Simulation summary

| Compound | Theory | Remark | Result |
|---|---|---|---|
| single Cu atom adsorbed on a pseudomorphic Co single layer on Cu(100) | transition-state theory on r2SCAN+rVV10 with PBEsol's prefactor | not checked against measurements; the added element's arrangement is assumed | rate per path of hopping in the easiest direction (25 °C) 140 s⁻¹; rate per path of hopping in the easiest direction (100 °C) 17000 s⁻¹; rate per path of hopping in the easiest direction (250 °C) 4.1e+06 s⁻¹; rate per path of hopping in the easiest direction (400 °C) 8.5e+07 s⁻¹ |
| individual ruthenium adatom on a two-monolayer pseudomorphic palladium film on Mo(110) | transition-state theory on r2SCAN+rVV10 | not checked against measurements; the adatom is metastable, as it's lower once it enters or rearranges the surface; the adatom is partly embedded, or the surface buckles under it; probably depends on the cell's size; the added element's arrangement is assumed | rate per path of hopping in the easiest direction (25 °C) 0.22 s⁻¹; rate per path of hopping in the easiest direction (100 °C) 97 s⁻¹; rate per path of hopping in the easiest direction (250 °C) 100000 s⁻¹; rate per path of hopping in the easiest direction (400 °C) 4.9e+06 s⁻¹ |
| a single Rh adatom on Rh(111) under 1.5% of biaxial tension | transition-state theory on r2SCAN+rVV10 with PBEsol's prefactor | not checked against measurements; functionals disagree on its spin; the slab's magnetism may be an artefact | rate per path of hopping in the easiest direction (25 °C) 2.3e+09 s⁻¹; rate per path of hopping in the easiest direction (100 °C) 9.6e+09 s⁻¹; rate per path of hopping in the easiest direction (250 °C) 4.8e+10 s⁻¹; rate per path of hopping in the easiest direction (400 °C) 1.2e+11 s⁻¹ |
| a single C adatom on bare tetragonal W2N(001), of the β-Mo2N type | transition-state theory on rev-vdW-DF2 | the same calculation in r2SCAN+rVV10 missed its lab check on barriers; the adatom is metastable, as it's lower once it enters or rearranges the surface; the surface is metastable, as it has a lower form | rate per path of hopping in the easiest direction (25 °C) 1.2e-12 s⁻¹; rate per path of hopping in the easiest direction (100 °C) 1.2e-07 s⁻¹; rate per path of hopping in the easiest direction (250 °C) 0.058 s⁻¹; rate per path of hopping in the easiest direction (400 °C) 82 s⁻¹ |
| a single Pt adatom on Ru(0001), with a full layer of H in fcc hollows | transition-state theory on rev-vdW-DF2 | the same calculation in r2SCAN+rVV10 missed its lab check on barriers; the adatom is metastable, as it's lower once it enters or rearranges the surface; the prefactor is assumed, and may be tenfold off; only a scale, as the barrier is under 3 kT | rate per path of hopping in the easiest direction (25 °C) 6.2e+12 s⁻¹; rate per path of hopping in the easiest direction (100 °C) 7.8e+12 s⁻¹; rate per path of hopping in the easiest direction (250 °C) 1.1e+13 s⁻¹; rate per path of hopping in the easiest direction (400 °C) 1.4e+13 s⁻¹ |
| individual ruthenium adatom on a two-monolayer pseudomorphic copper film on Co(0001) | transition-state theory on RPBE | not checked against measurements; the added element's arrangement is assumed; only a scale, as the barrier is under 3 kT | rate per path of hopping in the easiest direction (25 °C) 2.5e+11 s⁻¹; rate per path of hopping in the easiest direction (100 °C) 3.8e+11 s⁻¹; rate per path of hopping in the easiest direction (250 °C) 5.9e+11 s⁻¹; rate per path of hopping in the easiest direction (400 °C) 7.6e+11 s⁻¹ |
| a single Ir adatom on bare MgO(100) | transition-state theory on HSE06//r2SCAN+rVV10 with r2SCAN+rVV10's prefactor | the same calculation in r2SCAN+rVV10 missed its lab check on barriers; assumes that the spin changes freely along the path | rate per path of hopping in the easiest direction (25 °C) 14 s⁻¹; rate per path of hopping in the easiest direction (100 °C) 2200 s⁻¹; rate per path of hopping in the easiest direction (250 °C) 720000 s⁻¹; rate per path of hopping in the easiest direction (400 °C) 1.8e+07 s⁻¹ |
| individual molybdenum adatom on a two-monolayer pseudomorphic copper film on Ir(111) | transition-state theory on r2SCAN+rVV10 | not checked against measurements; the adatom is metastable, as it's lower once it enters or rearranges the surface; functionals disagree on its spin; the added element's arrangement is assumed; only a scale, as the barrier is under 3 kT | rate per path of hopping in the easiest direction (25 °C) 6.4e+11 s⁻¹; rate per path of hopping in the easiest direction (100 °C) 9.1e+11 s⁻¹; rate per path of hopping in the easiest direction (250 °C) 1.4e+12 s⁻¹; rate per path of hopping in the easiest direction (400 °C) 1.7e+12 s⁻¹ |
| one Cr atom adsorbed on Si(111) with each topmost Si atom capped by a single H | transition-state theory on HSE06//r2SCAN+rVV10 with r2SCAN+rVV10's prefactor | the same calculation in r2SCAN+rVV10 missed its lab check on barriers; the program warned about an electronic state; may depend on the cell and k-mesh | rate per path of hopping in the easiest direction (25 °C) 2.8e+10 s⁻¹; rate per path of hopping in the easiest direction (100 °C) 6.6e+10 s⁻¹ |
| a single Hf adatom on bare TiN(100) | transition-state theory on rev-vdW-DF2 with r2SCAN+rVV10's prefactor | the same calculation in r2SCAN+rVV10 missed its lab check on barriers; the program warned about an electronic state | rate per path of hopping in the easiest direction (25 °C) 3.1e+09 s⁻¹; rate per path of hopping in the easiest direction (100 °C) 1e+10 s⁻¹; rate per path of hopping in the easiest direction (250 °C) 3.8e+10 s⁻¹ |
| individual molybdenum adatom on a two-monolayer pseudomorphic niobium film on W(110) | transition-state theory on PBEsol with r2SCAN+rVV10's prefactor | not checked against measurements; the added element's arrangement is assumed | rate per path of hopping in the easiest direction (25 °C) 6.5e+07 s⁻¹; rate per path of hopping in the easiest direction (100 °C) 5e+08 s⁻¹; rate per path of hopping in the easiest direction (250 °C) 5.1e+09 s⁻¹; rate per path of hopping in the easiest direction (400 °C) 1.8e+10 s⁻¹ |
| single Mo adatom on monolayer MoS2 under 3% of biaxial tension | transition-state theory on PBEsol with r2SCAN+rVV10's prefactor | the same calculation in r2SCAN+rVV10 missed its lab check on barriers; assumes that the spin changes freely along the path | rate per path of hopping in the easiest direction (25 °C) 1.8e-20 s⁻¹; rate per path of hopping in the easiest direction (100 °C) 9.8e-14 s⁻¹; rate per path of hopping in the easiest direction (250 °C) 4.6e-06 s⁻¹; rate per path of hopping in the easiest direction (400 °C) 0.083 s⁻¹ |
| a single Ni adatom on Ni(111) under 1.5% of biaxial compression | transition-state theory on r2SCAN+rVV10 with RPBE's prefactor | not checked against measurements; only a scale, as the barrier is under 3 kT | rate per path of hopping in the easiest direction (100 °C) 1.2e+11 s⁻¹; rate per path of hopping in the easiest direction (250 °C) 2.7e+11 s⁻¹; rate per path of hopping in the easiest direction (400 °C) 4.4e+11 s⁻¹ |
| isolated Co adatom on a pseudomorphic Ag monolayer on Pt(111) | transition-state theory on r2SCAN+rVV10 with PBEsol's prefactor | not checked against measurements; the slab's magnetism may be an artefact; the added element's arrangement is assumed; only a scale, as the barrier is under 3 kT | rate per path of hopping in the easiest direction (25 °C) 2.9e+11 s⁻¹; rate per path of hopping in the easiest direction (100 °C) 4.4e+11 s⁻¹; rate per path of hopping in the easiest direction (250 °C) 7e+11 s⁻¹; rate per path of hopping in the easiest direction (400 °C) 9.1e+11 s⁻¹ |
| a single Cu adatom on Ta(110) under 1.5% of biaxial tension | transition-state theory on r2SCAN+rVV10 | not checked against measurements | rate per path of hopping in the easiest direction (25 °C) 2.8e+06 s⁻¹; rate per path of hopping in the easiest direction (100 °C) 3.8e+07 s⁻¹; rate per path of hopping in the easiest direction (250 °C) 7.2e+08 s⁻¹; rate per path of hopping in the easiest direction (400 °C) 3.7e+09 s⁻¹ |
| a single Ru adatom on Pd(100) | transition-state theory on PBEsol | the same calculation in r2SCAN+rVV10 missed its lab check on barriers | rate per path of hopping in the easiest direction (25 °C) 1.1e-08 s⁻¹; rate per path of hopping in the easiest direction (100 °C) 0.00014 s⁻¹; rate per path of hopping in the easiest direction (250 °C) 6.9 s⁻¹; rate per path of hopping in the easiest direction (400 °C) 2700 s⁻¹ |
| Ag/β-Mo2N(001) (single adatom, clean surface) | transition-state theory on rev-vdW-DF2 | the same calculation in r2SCAN+rVV10 missed its lab check on barriers | rate per path of hopping in the easiest direction (25 °C) 0.19 s⁻¹; rate per path of hopping in the easiest direction (100 °C) 96 s⁻¹; rate per path of hopping in the easiest direction (250 °C) 120000 s⁻¹; rate per path of hopping in the easiest direction (400 °C) 6.2e+06 s⁻¹ |
| one Al adatom on Al(111) with substitutional In at x = 0.25 in the first atomic layer | transition-state theory on r2SCAN+rVV10 | not checked against measurements; the added element's arrangement is assumed | rate per path of hopping in the easiest direction (25 °C) 22000 s⁻¹; rate per path of hopping in the easiest direction (100 °C) 910000 s⁻¹; rate per path of hopping in the easiest direction (250 °C) 6.3e+07 s⁻¹; rate per path of hopping in the easiest direction (400 °C) 6.6e+08 s⁻¹ |
| a single Ni adatom on Ti(0001) | transition-state theory on RPBE with PBEsol's prefactor | the same calculation in r2SCAN+rVV10 missed its lab check on barriers | rate per path of hopping in the easiest direction (25 °C) 7.5e+09 s⁻¹; rate per path of hopping in the easiest direction (100 °C) 2.5e+10 s⁻¹; rate per path of hopping in the easiest direction (250 °C) 9.9e+10 s⁻¹ |
| isolated Mo adatom on Re(0001) | transition-state theory on RPBE with r2SCAN+rVV10's prefactor | the same calculation in r2SCAN+rVV10 missed its lab check on barriers | rate per path of hopping in the easiest direction (25 °C) 1.4e+07 s⁻¹; rate per path of hopping in the easiest direction (100 °C) 1.6e+08 s⁻¹; rate per path of hopping in the easiest direction (250 °C) 2.6e+09 s⁻¹; rate per path of hopping in the easiest direction (400 °C) 1.2e+10 s⁻¹ |
| single Co adatom on 4H-SiC(0001), with one H on each top Si atom | transition-state theory on PBEsol | the same calculation in r2SCAN+rVV10 missed its lab check on barriers; the prefactor is assumed, and may be tenfold off | rate per path of hopping in the easiest direction (25 °C) 0.0028 s⁻¹; rate per path of hopping in the easiest direction (100 °C) 4.2 s⁻¹; rate per path of hopping in the easiest direction (250 °C) 20000 s⁻¹; rate per path of hopping in the easiest direction (400 °C) 2.2e+06 s⁻¹ |
| a single Co adatom on bare θ-TaN(0001), ending in Ta | transition-state theory on RPBE with rev-vdW-DF2's prefactor | the same calculation in r2SCAN+rVV10 missed its lab check on barriers; functionals disagree on its spin | rate per path of hopping in the easiest direction (25 °C) 2.5e+08 s⁻¹; rate per path of hopping in the easiest direction (100 °C) 1.7e+09 s⁻¹; rate per path of hopping in the easiest direction (250 °C) 1.6e+10 s⁻¹; rate per path of hopping in the easiest direction (400 °C) 5.3e+10 s⁻¹ |